{"formula": "trigonal ZnAu3Sc2", "sg": "P-3m1", "xc": "SG4", "formation energy [eV atom⁻¹]": -0.67}
{"formula": "MgAs2", "sg": "P21/m", "xc": "MACE-MPA-0 (machine-learned potential)", "formation energy [eV atom⁻¹]": -0.18}
{"formula": "CuSc3As2Te2", "sg": "P-4m2", "xc": "DFT (PBEsol)", "formation energy [eV atom⁻¹]": -0.69}
{"formula": "tetragonal BiMgPbH", "sg": "P4/nmm", "xc": "DFT (PBEsol)", "formation energy [eV atom⁻¹]": 0.07}
{"formula": "CdHg2Zn2Se5", "sg": "I-4m2", "xc": "MACE-MPA-0 (machine-learned potential)", "formation energy [eV atom⁻¹]": -0.49}
{"formula": "Ta3Ir5", "sg": "Amm2", "xc": "DFT (LDA)", "remark": "doubtful: it includes the strain energy of another functional's geometry", "formation energy [eV atom⁻¹]": -0.60}
{"formula": "Li2CdGeS2Te2", "sg": "Fmm2", "xc": "hybrid DFT (HSE06)", "formation energy [eV atom⁻¹]": -0.75}
{"formula": "monoclinic NbSc2SiO7", "sg": "Cm", "xc": "hybrid DFT (HSE06)", "formation energy [eV atom⁻¹]": -3.11}
{"formula": "V6Al2C", "sg": "Immm", "xc": "DFT (r2SCAN)", "formation energy [eV atom⁻¹]": -0.33}
{"formula": "trigonal MnPb2I6", "sg": "P-31m", "xc": "rVV10", "formation energy [eV atom⁻¹]": -0.89}
{"formula": "CdMg2STe2", "sg": "C222", "xc": "PET-OMAD-S (machine-learned potential)", "formation energy [eV atom⁻¹]": -0.75}
{"formula": "monoclinic SrBaGe4Sb4", "sg": "P2/m", "xc": "DFT (LDA)", "formation energy [eV atom⁻¹]": -0.32}
{"formula": "Sc3Pd2Ag", "sg": "P4/mmm", "xc": "DFT (PBEsol)", "formation energy [eV atom⁻¹]": -0.70}
{"formula": "orthorhombic CdCu2GeSe2Te2", "sg": "Fmm2", "xc": "hybrid DFT (HSE06)", "formation energy [eV atom⁻¹]": -0.37}
{"formula": "CaCu4Cd", "sg": "F-43m", "xc": "DFT (PBEsol)", "formation energy [eV atom⁻¹]": -0.14}
{"formula": "monoclinic Ag2Te3Mo3O16", "sg": "C2", "xc": "DFT (r2SCAN)", "formation energy [eV atom⁻¹]": -1.47}
{"formula": "Li2CaMgBr6", "sg": "R3", "xc": "DFT (LDA)", "formation energy [eV atom⁻¹]": -1.96}
{"formula": "orthorhombic Ti5Te", "sg": "Cmmm", "xc": "DFT (LDA)", "remark": "doubtful: it includes the strain energy of another functional's geometry", "formation energy [eV atom⁻¹]": -0.23}
{"formula": "tetragonal CrCs2F5", "sg": "P4/mmm", "xc": "DFT (r2SCAN)", "formation energy [eV atom⁻¹]": -3.15}
{"formula": "tetragonal Sc4SiGeS2", "sg": "I-4m2", "xc": "DFT (r2SCAN)", "formation energy [eV atom⁻¹]": -1.52}
{"formula": "monoclinic AlB3P4", "sg": "Cm", "xc": "RPA@r²SCAN", "formation energy [eV atom⁻¹]": -0.32}
{"formula": "tetragonal CoSrSi", "sg": "P4/nmm", "xc": "MS-B86bl", "formation energy [eV atom⁻¹]": -0.39}
{"formula": "orthorhombic Co5Ta", "sg": "Cmmm", "xc": "DFT (r2SCAN)", "formation energy [eV atom⁻¹]": -0.03}
{"formula": "trigonal TaSi5C4Ge2", "sg": "P3m1", "xc": "SCAN", "remark": "doubtful: it includes the strain energy of another functional's geometry", "formation energy [eV atom⁻¹]": 0.20}